DFT results

WC-type zirconium monotelluride | PBEsol | bulk modulus K 105 GPa
Rh5Os4 [I4/mmm], cell parameters taken from Os4Pt5 | r2SCAN | bulk modulus K 237 GPa
Au5Ir3 [P4/mmm] | SevenNet-l3i5 (machine-learned potential) | bulk modulus K 212 GPa
TiV3Co4Si4 [Pm] | PET-OMat-S (machine-learned potential) | bulk modulus K 195 GPa
AlGa2InAs4 [I-4] | MACE-MPA-0 (machine-learned potential) | bulk modulus K 61 GPa
Nb3Al4C6 [R-3m] | SevenNet-l3i5 (machine-learned potential) | bulk modulus K 203 GPa
A-site-ordered perovskite Cu3Cr4YO12 | r2SCAN (remark: doubtful) | bulk modulus K 239 GPa
antiperovskite Sr3SnO [Pm-3m] | GAM | bulk modulus K 37 GPa